First-principles data

[r²SCAN with hybrid band edges] film of Sr0.8Y0.2O1.1 on GaN (remark: a learned potential made the glass; this method failed a lab check: barrier for electrons): electron injection barrier = 1.121 eV
[r²SCAN+rVV10] trigonal Si3N4(10-10) covered by orthorhombic Sb2S3(100): W_sep = 1.16 J/m^2, smallest cross-interface atomic separation = 2.05 angstrom, interfacial dipole shift = -0.55 eV